DFT results

r²SCAN run on substitutional W on Al sites at the Al3Sc(111)/O-terminated α-quartz SiO2(0001) coincidence interface, most favorable segregation site, 1 solute per 0.87 nm², supercell with 3:4 surface cells, rotation angle 30°, in-plane strains in SiO2 of 1.7% and 1.7% (remark: an idealized interface, with no sites tried inside the SiO2; the partner has distorted; a lower structure may exist) finished: shortest W-Al distance from the solute = 2.59 angstrom, shortest W-Sc distance from the solute = 2.78 angstrom, atoms-in-molecules (AIM) charge of the W solute atom = -2.24 e, magnetic moment of the W solute (Hirshfeld) = 0.00 Bohr magnetons, Voronoi volume of the W solute = 16.4 Å^3